Calculated properties

When Sn2GeSi6C [Cm] is calculated with DFT (PBEsol), the enthalpy of formation is 0.29 eV per atom.
We ran DFT (r2SCAN) on tetragonal Au2SrBa4O8 [I4/mmm] and found that its hole effective mass (harmonic mean over directions) is 1.986 m₀.
When Rb2MnCl5Br [I4mm] is calculated with DFT (r2SCAN), the enthalpy of formation is -1.71 eV per atom.
We ran MACE-MPA-0 (machine-learned potential) on monoclinic InHg2CuTe4 [Cm] and found that its atomic volume is 34.1 Å³ per atom.
When C11b AlCr2 [I4/mmm] is calculated with hybrid DFT (HSE06), the atomic volume is 12.2 Å³ per atom.
We ran DFT (r2SCAN) on triclinic ZnMg3Cd2Te6 [P1] and found that its atomic volume is 33.3 Å³ per atom.
We ran HISS on cubic ordered FrBa0.5Sr0.5F3 [Fm-3m] (+2% equibiaxial strain in (111), other strain components zero) (remark: without LO-TO splitting) and found that its highest Γ-point phonon frequency is 401 cm-1.
When cubic ordered NiGa0.5Al0.5 [Fm-3m] is calculated with DFT (r2SCAN), the enthalpy of formation is -0.52 eV per atom.
We ran hybrid DFT (HSE06) on ZrGeSb [P4/nmm] (-1% uniaxial strain along [001]) and found that its atomic volume is 20.7 Å³ per atom.
We ran MACE-MPA-0 (machine-learned potential) on orthorhombic Sr2SiO4 [Fddd] and found that its atomic volume is 15.7 Å³ per atom.
We ran rVV10 on monoclinic ZnMg2I6 [C2/m] and found that its atomic volume is 34.1 Å³ per atom.
When tetragonal MgGeAs2 [I-42d] (at p = 1.5 GPa) is calculated with hybrid DFT (HSE06), the lowest optical phonon frequency at Γ (imaginary shown as negative) is 72.75 cm-1.
When monoclinic NaKCs4At6 [C2/m] is calculated with PET-MAD-S 1.6 (machine-learned potential) (remark: doubtful: it relaxed to a cell whose proportions differ from the given one's by over 8%), the transverse wave speed c_T in a polycrystalline solid is 0.953 km/s and the Θ_D (elastic) is 82.97 K.
When Ba2SnO4 (I4/mmm) is measured, the density is 6.4 g/cm³ (nanostructure, experimental, nanocrystalline powder, hydrostatic in toluene). We ran DFT (r2SCAN) on Ba2SnO4 [Pbam] and found that its unit-cell edge length a is 6.467 Å, its cell parameter along the b axis is 10.58 Å, its cell parameter along the c axis is 3.449 Å, its mass density is 6.438 g/cc, its mean distance to the closest neighbouring atom is 2.251 Å and its average nearest-neighbor distance around Ba (CN = 7) is 2.734 Å.
When tetragonal LiSrN [I4mm] is calculated with WC, the lowest optical phonon frequency at Γ (imaginary shown as negative) is -98.74 cm-1.
When hexagonal ZrSiC2 [P63mc] (under biaxial strain of -2.25% in the (0001) plane) is calculated with DFT (PBEsol), the atomic volume is 12.7 Å³ per atom.
We ran DFT (r2SCAN) on SrB2SiO6 [R-3] (on the lattice of CaB2SiO6) (remark: without LO-TO splitting) and found that its highest Γ-point phonon frequency is 1330 cm-1.
We ran rMS-RPBEl on tetragonal PdV [P4/mmm] and found that its mean density of states in a window of roughly ±0.2 eV centred on E_F is 0.869 states/eV per atom and its mean Fermi velocity ⟨v_F⟩ is 4.001 10⁵ m/s.
When InAl2PAs2 [I-4m2] is calculated with DFT (LDA), the atomic volume is 23.0 Å³ per atom.
When tetragonal AcAgPH [P4/nmm] (+3.6% shear, axes [100] and [001]) is calculated with DFT (r2SCAN), the lowest optical phonon frequency at Γ (imaginary shown as negative) is 61.62 cm-1.
We ran PET-OMat-S (machine-learned potential) on LaNb2Ru3 [P4/mmm] and found that its atomic volume is 18.3 Å³ per atom.
We ran DFT (PBEsol) on orthorhombic CuNiSr2 [Amm2] and found that its room-temperature resistivity is 17.3 uOhm cm.
We ran PET-OMat-S (machine-learned potential) on Hf3Zn [Pm-3m] and found that its v_L (polycrystal) is 3.841 km/s, its transverse wave speed c_T in a polycrystalline solid is 2.173 km/s and its Θ_D (elastic) is 264.9 K.
When ilmenite-type NbLiO3 (+4.5% shear, axes [1-100] and [11-20]) is calculated with rev-vdW-DF2, the E_strained − E_unstrained is 4.019 meV atom⁻¹ and the shear stress τ is 2.467 GPa.
We ran DFT (r2SCAN) on CsYO2 [R-3m] and found that its lowest optical phonon frequency at Γ (imaginary shown as negative) is 56.31 cm-1, its orientation-averaged phonon thermal conductivity at 300 K is 6.736 W/(m·K), its κ_ph(300 K) perpendicular to the c axis is 7.874 W/(m·K), its lattice contribution to the c-axis thermal conductivity at 300 K is 4.460 W/(m·K) and its direction-averaged lattice contribution to the thermal conductivity at 300 K with every element isotopically pure is 6.738 W/(m·K).
We ran DFT (PBEsol) on NaLi2BrI2 [I4/mmm] (at 3 GPa) and found that its lowest optical phonon frequency at Γ (imaginary shown as negative) is 45.33 cm-1, its one-third of the trace of the high-frequency dielectric tensor is 4.077, its long-wavelength index of refraction (isotropic average) is 2.019 and its birefringence (n_e − n_o) is -0.028.
When monoclinic ZnCa2O3 [C2/m] is calculated with hybrid DFT (HSE06), the electron band mass is 0.35 m₀.
We ran hybrid DFT (HSE06) on triclinic PbSnBe2PAs3 [P1] and found that its enthalpy of formation is -0.18 eV per atom.
We ran hybrid DFT (HSE06) on monoclinic SnSrS3 [C2/m] and found that its average Sr-site bond length (9 nearest neighbors) is 3.286 Å.
When trigonal Ga2In4P5As [P3m1] is calculated with DFT (r2SCAN) (remark: without LO-TO splitting), the highest Γ-point phonon frequency is 366 cm-1.
When CsAlBiH [P3m1] is calculated with SG4, the lowest optical phonon frequency at Γ (imaginary shown as negative) is 58.13 cm-1.
We ran LDA (VWN) on hexagonal CrS [P63/mmc] (using the CrSe cell parameters) and found that its net spin moment is 1.98 Bohr magnetons per atom.